formula & system & method & remark & V 2p3/2 core ionization energy (relative to the vacuum level of the surface with no adsorbate, calibrated using one experimental peak) [eV] \\
\hline
α-cristobalite SiO2(101) with 4.9 single silanols per nm² & V atom (in C3H8O2V; bonded to 2 O and H, and to O of the surface) of the adsorbed product of the step O-VO(OiPr)2* → O-VHO(OiPr)* + Me2C=O (earlier: VO(OiPr)3 binds at O-H and loses OiPr as iPrOH), coverage 0.61 per nm² & r²SCAN ΔSCF on r²SCAN+rVV10 geometries & its lab check passed, but had no case like this; its calibration, in a metal, may not carry over; the product may have lower forms; less sure, as electrons probably drifted into a level that the hole pulls down; less sure for a transition metal in a compound & 522.66 \\